Calculated properties

formula; system; theory; remark; Hf 4f7/2 core-level shift with respect to the substrate line [eV]
hydroxylated monoclinic HfO₂ (001) facet with 7.6 μ-OH groups per nm²; "surface Hf atom (bonded to 6 O, and to Cl of the adsorbate; 1.1 Å below the adsorbate-free surface's top heavy atom) beside reacted SiMe3Cl (split into C3H9Si (on O) and Cl (on Hf)), surface concentration Γ = 0.95 nm⁻²"; HSE06 ΔSCF on r2SCAN+rVV10 geometries; "its lab check passed, but had no case like this; other products may be lower; less sure for a transition metal in a compound"; -0.11